Calculated properties

## C8H9N3 (P21/c)
r2SCAN+SOC results
valence spin splitting: 0.00 meV
valence spin splitting coefficient α: 0.00 eV Å
conduction spin splitting: 0.00 meV
conduction spin splitting coefficient α: 0.00 eV Å

## BaH4Na2 (Cmcm)
r2SCAN+SOC results
valence spin splitting: 0.00 meV
valence spin splitting coefficient α: 0.00 eV Å
conduction spin splitting: 0.00 meV
conduction spin splitting coefficient α: 0.00 eV Å

## La3Bi13Ti12O48 (P1)
r2SCAN+SOC results
valence spin splitting: 0.00 meV
conduction spin splitting: 1 meV
conduction spin splitting coefficient α: 0.07 eV Å

## Ac2MgH8 (Imm2)
r2SCAN+SOC results
valence spin splitting: 8 meV
conduction spin splitting: 0.00 meV

## C10H11N3O3 (P-1)
r2SCAN+SOC results
valence spin splitting: 0.00 meV
valence spin splitting coefficient α: 0.00 eV Å
conduction spin splitting: 0.00 meV
conduction spin splitting coefficient α: 0.00 eV Å

## orthorhombic SiS2 (Ibam)
r2SCAN+SOC results
valence spin splitting: 0.00 meV
valence spin splitting coefficient α: 0.00 eV Å
conduction spin splitting: 0.00 meV
conduction spin splitting coefficient α: 0.00 eV Å

## MoO3 (P-1)
r2SCAN+SOC results
valence spin splitting: 0.00 meV
valence spin splitting coefficient α: 0.00 eV Å
conduction spin splitting: 0.00 meV
conduction spin splitting coefficient α: 0.00 eV Å

## Ca7F3KO12Si3 (P31c)
r2SCAN+SOC results
valence spin splitting: 0.00 meV
conduction spin splitting: 0.00 meV

## AlBa2ScSe5 (Cmc21)
r2SCAN+SOC results
valence spin splitting: 0.00 meV
conduction spin splitting: 0.00 meV

## GeTe2 (Fdd2)
r2SCAN+SOC results
valence spin splitting: 0.00 meV
valence spin splitting coefficient α: 0.11 eV Å
conduction spin splitting: 14 meV

## monohydrocalcite (CaCO3·H2O)
r2SCAN+SOC results
valence spin splitting: 0.00 meV
conduction spin splitting: 0.00 meV

## CaN2OW (P1)
r2SCAN+SOC results
valence spin splitting: 17 meV
valence spin splitting coefficient α: 0.15 eV Å
conduction spin splitting: 34 meV

## Cl6Cs2KTl (Fm-3m)
r2SCAN+SOC results
valence spin splitting: 0.00 meV
valence spin splitting coefficient α: 0.00 eV Å
conduction spin splitting: 0.00 meV
conduction spin splitting coefficient α: 0.00 eV Å

## F6GaNaTl2 (Fm-3m)
r2SCAN+SOC results
valence spin splitting: 0.00 meV
valence spin splitting coefficient α: 0.00 eV Å
conduction spin splitting: 0.00 meV
conduction spin splitting coefficient α: 0.00 eV Å

## C13H14ClN (P21)
r2SCAN+SOC results
valence spin splitting: 0.00 meV
conduction spin splitting: 0.00 meV

## LuO3Sc (Pnma)
r2SCAN+SOC results
valence spin splitting: 0.00 meV
valence spin splitting coefficient α: 0.00 eV Å
conduction spin splitting: 0.00 meV
conduction spin splitting coefficient α: 0.00 eV Å

## BrP7Sr2 (P213)
r2SCAN+SOC results
valence spin splitting: 6 meV
conduction spin splitting: 0.00 meV

## P11Rb3 (Pbcn)
r2SCAN+SOC results
valence spin splitting: 0.00 meV
valence spin splitting coefficient α: 0.00 eV Å
conduction spin splitting: 0.00 meV
conduction spin splitting coefficient α: 0.00 eV Å

## α-BaZn2As2 (Pnma)
r2SCAN+SOC results
valence spin splitting: 0.00 meV
valence spin splitting coefficient α: 0.00 eV Å
conduction spin splitting: 0.00 meV
conduction spin splitting coefficient α: 0.00 eV Å

## KNaAl2H8 (R-3m)
r2SCAN+SOC results
valence spin splitting: 0.00 meV
valence spin splitting coefficient α: 0.00 eV Å
conduction spin splitting: 0.00 meV
conduction spin splitting coefficient α: 0.00 eV Å

## C26H28O2S4 (P-1)
r2SCAN+SOC results
valence spin splitting: 0.00 meV
valence spin splitting coefficient α: 0.00 eV Å
conduction spin splitting: 0.00 meV
conduction spin splitting coefficient α: 0.00 eV Å

## C14H12BrNO (P21)
r2SCAN+SOC results
valence spin splitting: 0.00 meV
conduction spin splitting: 0.00 meV

## RbSc3F10 (Pmma)
r2SCAN+SOC results
valence spin splitting: 0.00 meV
valence spin splitting coefficient α: 0.00 eV Å
conduction spin splitting: 0.00 meV
conduction spin splitting coefficient α: 0.00 eV Å

## K3SiS3 (C2/m)
r2SCAN+SOC results
valence spin splitting: 0.00 meV
valence spin splitting coefficient α: 0.00 eV Å
conduction spin splitting: 0.00 meV
conduction spin splitting coefficient α: 0.00 eV Å

## Ga2O7Sb2Sr (R32)
r2SCAN+SOC results
valence spin splitting: 0.00 meV
conduction spin splitting: 5 meV

## MoO6PdSr2 (C2/m)
r2SCAN+SOC results
valence spin splitting: 0.00 meV
valence spin splitting coefficient α: 0.00 eV Å
conduction spin splitting: 0.00 meV
conduction spin splitting coefficient α: 0.00 eV Å

## NaHgGaF6 (P-31c)
r2SCAN+SOC results
valence spin splitting: 0.00 meV
valence spin splitting coefficient α: 0.00 eV Å
conduction spin splitting: 0.00 meV
conduction spin splitting coefficient α: 0.00 eV Å

## BiFrTe2 (R-3m)
r2SCAN+SOC results
valence spin splitting: 0.00 meV
valence spin splitting coefficient α: 0.00 eV Å
conduction spin splitting: 0.00 meV
conduction spin splitting coefficient α: 0.00 eV Å

## CaSn4Te5 (I4/mmm)
r2SCAN+SOC results
valence spin splitting: 0.00 meV
valence spin splitting coefficient α: 0.00 eV Å
conduction spin splitting: 0.00 meV
conduction spin splitting coefficient α: 0.00 eV Å

## La3NTe3 (C2/m)
r2SCAN+SOC results
valence spin splitting: 0.00 meV
valence spin splitting coefficient α: 0.00 eV Å
conduction spin splitting: 0.00 meV
conduction spin splitting coefficient α: 0.00 eV Å

## Br8Cs2Sr3 (C2/m)
r2SCAN+SOC results
valence spin splitting: 0.00 meV
valence spin splitting coefficient α: 0.00 eV Å
conduction spin splitting: 0.00 meV
conduction spin splitting coefficient α: 0.00 eV Å

## C10H13Cl2N3O4 (P-1)
r2SCAN+SOC results
valence spin splitting: 0.00 meV
valence spin splitting coefficient α: 0.00 eV Å
conduction spin splitting: 0.00 meV
conduction spin splitting coefficient α: 0.00 eV Å